{"formula": "rhombohedral Zr₄C₂AsO", "sg": "#166", "xc": "MS2", "DOS within ~0.2 eV of EF [states/eV per atom]": 0.373}
{"formula": "tetragonal Ti₂NbGa₂", "sg": "#127", "xc": "LAK", "DOS within ~0.2 eV of EF [states/eV per atom]": 0.899}
{"formula": "tetragonal Ca₅PdCu₄", "sg": "#123", "case": "using the Ca₅PdAg₄ cell parameters", "xc": "HISS", "DOS within ~0.2 eV of EF [states/eV per atom]": 0.459}
{"formula": "trigonal Fe₂Pt₇", "sg": "#162", "xc": "OFR2", "DOS within ~0.2 eV of EF [states/eV per atom]": 0.833, "spin polarisation in the vicinity of the Fermi level [%]": -23.47, "maximum local spin moment [μB]": 3.190}
{"formula": "cubic MgLa₃O", "sg": "#221", "xc": "DFT-PBEsol", "DOS within ~0.2 eV of EF [states/eV per atom]": 0.769}
{"formula": "Ta7Ni", "sg": "Im-3m", "xc": "r²SCAN+rVV10", "DOS within ~0.2 eV of EF [states/eV per atom]": 1.037}
{"formula": "tetragonal Mg₂Pd₅P₂", "sg": "#123", "xc": "DFT-HSE06", "DOS within ~0.2 eV of EF [states/eV per atom]": 0.171}
{"formula": "orthorhombic LaCu₂Si", "sg": "#63", "xc": "DFT-r2SCAN", "DOS within ~0.2 eV of EF [states/eV per atom]": 0.537}
{"formula": "Pt2In", "sg": "P63/mmc", "xc": "TPSS", "DOS within ~0.2 eV of EF [states/eV per atom]": 0.296}
{"formula": "cubic TiCo", "sg": "#221", "case": "under biaxial strain of +2% in the (110) plane", "xc": "DFT-r2SCAN", "DOS within ~0.2 eV of EF [states/eV per atom]": 0.575, "⟨vF⟩ [10⁵ m/s]": 4.288, "spin polarisation in the vicinity of the Fermi level [%]": 67.55, "maximum local spin moment [μB]": 1.445}
{"formula": "Sr2RuAlO6", "sg": "Fm-3m", "case": "+2% biaxial strain in the (001) plane, other dimensions held", "xc": "DFT-PBEsol", "remark": "not the ground state", "DOS within ~0.2 eV of EF [states/eV per atom]": 0.266, "spin polarisation in the vicinity of the Fermi level [%]": 14.65, "maximum local spin moment [μB]": 1.293, "strain energy Es [meV per atom]": 10.53, "half-trace of the in-plane stress tensor (compression negative) [GPa]": 7.385}
{"formula": "tetragonal Sr₂Pt₄AgSb₃", "sg": "#115", "case": "uniaxial strain ∥ [001]: -4.5%, transverse dimensions constant", "xc": "WC", "remark": "doubtful", "DOS within ~0.2 eV of EF [states/eV per atom]": 0.365}